Calculated properties

PBE run on tetragonal Al5Ni4Co (P4/m), (110) face, t_film = 13.7 Å finished: average nearest-neighbor distance = 2.455 Å, film thickness (nucleus to nucleus) = 12.64 Å, shortest nearest-neighbor distance = 2.380 Å
PBEsol run on AuCu3-type In3Sc, (111) face, t_film = 7.7 Å finished: average nearest-neighbor distance = 3.088 Å, film thickness (nucleus to nucleus) = 5.463 Å, shortest nearest-neighbor distance = 3.020 Å